DFT results

* film of a-Ga$_{0.9}$Sc$_{0.1}$O$_{1.5}$ on GaN: dielectric-dependent PBE0 (remark: a learned potential made the glass) theoretical insulator band gap 4.867 eV